formula  space group  case  functional  PBEsol rms displacement of Zn along one axis at 298 K [angstrom]
Li2SiZn  F-43m, cubic  element: Zn  PBEsol, harmonic  0.097